reaction Ni(cyclo[CCHCHCHCH])(Cp)* → Ni(Cp)* + cyclo[CCHCHCHCH]* on Ni(111) / optB88-vdW//rev-vdW-DF2 (remark: this method puts whole depositions too far uphill) / reaction energy at infinite separation of the adsorbed species 0.69 eV
single H2 molecule in an interstitial position in low-density (5.53 g/cm³) amorphous InGaZnO4, mean over near-void sites / DD-PBE0 (remark: a learned potential made the glass; not checked against measurements) / lowest single-hop diffusion barrier for H2 (q = 0) 0.60 eV / lowest reaction barrier for forming a metal–hydrogen bond and a hydroxyl from H2 in a single step at charge 0 0.72 eV
HfO2 with the monoclinic P21/c structure and dual cation substitution by Y (3.12%) and Nb (3.12%), stress-free, Hf30YNbO64 SQS supercell, one configuration / r²SCAN+rVV10 (remark: not checked against measurements) / Hill bulk modulus, BH 185 GPa / shear modulus (Voigt–Reuss–Hill average) 102 GPa
star-C4 adsorbed on Al/Sc-terminated Al3Sc(111), star-C4: three bare carbon atoms around a fourth / RPBE//rev-vdW-DF2 (remark: the same calculation in rev-vdW-DF2 missed its lab check) / ΔE_form (ref. CH4(g) and H2(g)) 8.03 eV
an O vacancy in amorphous In-Ga-Zn oxide (In:Ga:Zn = 1:1:2), 162-atom sample no. 4, Fermi level at the conduction band minimum, against ½O2 / DD-PBE0 (remark: a learned potential made the glass; not checked against measurements; corrected for the glass's own relaxation) / ΔEf(min) + ΔEm(long-range) for charge state +2 4.51 eV
NH3 adlayer on Si-terminated C54-TiSi2(111), surface cell area 1.36 nm² / rev-vdW-DF2 (remark: the surface itself rearranges; at best metastable in rev-vdW-DF2; a forced packing, past saturation) / φ (coverage 5.1 nm⁻²) 2.50 eV / average net Bader charge on each adsorbate at 5.1 nm^-2 -0.06 e
gaseous Sc(OH)2, name: dihydroxoscandium / CCSD(T)//ωB97X-D3(BJ) (remark: not checked against measurements) / IP_vert 6.15 eV / adiabatic ionization potential 6.05 eV / E(neutral) − E(anion) with both at the neutral equilibrium geometry 0.74 eV / electron affinity E(optimized neutral) − E(optimized anion) 0.81 eV / vertical photodetachment energy of the anion 0.81 eV
gaseous PhPO3H2⁺, doublet, cation of: phenylphosphonic acid / ωB97X-D3(BJ) / zero-point energy EZP 3.361 eV
H atom elimination from GaH2F upon gas-phase electron capture to leave the GaHF⁻ anion / B2GP-PLYP-D3(BJ)//ωB97X-D3(BJ) (remark: not checked against measurements) / minimum energy thermochemically required for the reaction at 0 K 1.63 eV
the gas-phase dissociative ionization e⁻ + ZnEt(nPr) → Zn(nPr)⁺ + C2H5 + 2 e⁻ / ωB97M-V//ωB97X-D3(BJ) (remark: not checked against measurements) / minimum energy thermochemically required for the reaction at 0 K 9.67 eV
gas-phase reaction Cu(hfac)(C2Me2) → Cu(hfac) + butyne, C2Me2: 2-butyne, butyne: 2-butyne, hfac: hexafluoroacetylacetonato / ωB97M(2)//PBE0-D3(BJ) (remark: this method missed its lab check) / bond dissociation energy at 298 K (as an enthalpy) 184.1 kJ/mol
a-SiN:H ([H] = 20 at.%, cell composition Si44N62H26), reaction Si-H + H2S → Si-SH + H2 of one molecule with one Si-H bond, at one 1.48 Å bond picked as typical, with the attacked Si bonded to 2 H and 2 N, and the leaving H to 1 Si, in the product / r²SCAN+rVV10 (remark: the glass is a bond-switching model) / net Bader charge of the silicon atom under attack 2.87 e / q_Bader(S of the molecule) -0.93 e